We ran optB88-vdW//r2SCAN+rVV10 on the reaction Ru(chd)(CO)3 → C9H7O3Ru* + H* (by C-H scission; Ru(chd)(CO)3 = tricarbonyl(1,3-cyclohexadiene)ruthenium) at a full inhibitor layer of trimethoxy(propyl)silane (bound by Si(nPr)(OMe)3 → SiC6H15O3* + ½ H2; 1.9 per nm²) on bare Ru(0001) slab (1.57 nm² cell) (remark: not checked against measurements; no path to this product was searched; the inhibitors move aside, over an unknown barrier) and found that its reaction energy with the products still adsorbed, referenced to the separated reactants is -0.96 eV. We ran r2SCAN+rVV10//rev-vdW-DF2 on dissociation of adsorbed H$_2$ into 2 adsorbed H atoms on Mo(110) at a H precoverage of 8.0 nm⁻² (1.12 nm² cell) (remark: not checked against measurements; it may split as it lands) and found that its ΔE of reaction with adsorbates at infinite separation is -1.09 eV.